At the r2SCAN+rVV10 level, the reaction O-AlEt2* + H → O-AlEt(CH2CH2)* + H2 (hydrogen abstraction by a radical; following O-H* + AlEt3 → O-AlEt2* + C2H6; the grafted Al is bonded to one O and one OH of the surface) on OH-terminated α-cristobalite SiO₂(101) with 4.9 OH nm⁻² as single silanols (in-plane supercell area of 1.63 nm²) (remark: not checked against measurements) shows an E_rxn (non-interacting reactants to non-interacting products) of -0.41 eV, a ΔE_rxn from separated reactants to products still adsorbed on the surface of -0.44 eV and an energy cost of releasing the product molecule from the surface into the gas phase of 0.03 eV.
At the r2SCAN on r2SCAN+rVV10 geometries level, the reaction Si-N + HBr → Si-Br + H-N of one molecule with one Si-N bond in non-crystalline Si₂N₂O (one reaction site chosen for its low-lying saddle point, scissile bond 1.72 Å, target Si with a first shell of 1 O and 3 N, leaving N shared by 3 Si at 87° and 122° to the scissile bond) (remark: the same calculation in r2SCAN+rVV10 missed its lab check on reaction energies; a learned potential made the glass; the attacked bond doesn't fully break) shows a net reaction energy E_rxn (reference: molecule in vacuum and empty glass matrix, negative values favorable) of 0.81 eV.